crystal & space group & system & method & remark & result \\
\hline
(10-11)-oriented In$_3$Se$_2$ surface & R-3m & 3.5 Å film & PBEsol & - & surface energy 0.53 J/m² \\
B20 CoSi & P213 & Be substituting for Si, 12.5% Be & PBEsol & doubtful: the moment doesn't fit the electron count, so bands are partly filled on this k-mesh & cell spin magnetic moment 1.733 Bohr magnetons; maximum spin magnetic moment on a single atom 0.257 Bohr magnetons \\
Rh$_2$As$_2$TeSe & P2$_1$ & - & BEEF-vdW & - & cell volume per atom 19.6 Å³/atom \\
Hf$_3$TiS$_3$Se$_5$ & - & isolated sheet & r²SCAN & - & unit-cell parameter a 3.684 Å; b-axis lattice constant 12.72 Å; height difference Δz between the highest and lowest atoms 3.308 Å \\
Mg$_3$RhAg & Cmcm & neutral C interstitial, 30-atom cell & optB88-vdW & - & DOS within ~0.4 eV of E$_F$ 0.390 states/eV per atom \\
Ti$_3$S$_4$Se$_2$ & P3m1 & Te substituting for Se (site 2 of 2), 1 in 8 & r2SCAN+D3(BJ) & - & DOS within ~0.4 eV of E$_F$ 0.257 states/eV per atom \\
Ga2Al2PSbAs2 & Pm & - & HSE06 & doubtful & m$_h$* (harmonic average over directions) 0.329 m_0 \\
Ni$_2$Pt$_2$Al$_5$Si$_3$ & Fmm2 & - & r²SCAN & - & DOS within ~0.4 eV of E$_F$ 0.306 states/eV per atom; mixing enthalpy with respect to P4/mmm NiPtAl$_4$ and P4/mmm NiPtSi$_4$ -96.29 meV per atom \\
Sc$_2$ZrZn & P4/mmm & neutral Zr on the Zn site, 32-atom cell, from the pure elements & HSE06 & doubtful: it includes the strain energy of another functional's geometry & formation energy 2.68 eV \\
Zn2Pt19Ag15 & P1 & close pair & r2SCAN+SOC & - & DOS within ~0.4 eV of E$_F$ 0.638 states/eV per atom \\
(110)-oriented HfNiGe surface & F-43m & 8.2 Å film & r²SCAN & - & surface energy 2.39 J/m² \\
D022 NbPd3 & I4/mmm & Ti substituting for Pd (site 2 of 2), 1 in 27 & PBEsol & - & DOS within ~0.4 eV of E$_F$ 0.645 states/eV per atom \\